Calculated properties

crystal, space group, system, functional, remark, result
Cr₃Ca₂O₈, "C2/m, No. 12", "neutral Cr_Ca, 26-atom cell", r2SCAN meta-GGA, -, DOS near EF (about ±0.4 eV) 0.359 states/eV per atom; near-EF spin polarization 100 %; net spin magnetisation per cell 16 μB; largest on-site spin moment 2.450 μB
Ga₆PdPtBa₂ (112̄0) surface, "R3̄m, No. 166", 13.1 Å film, DFT (PBEsol), "doubtful: the cells may differ in a second way, such as a distortion that only some of them made, so their differences needn't come from the stated change", DOS near EF (about ±0.2 eV) 0.353 states/eV per atom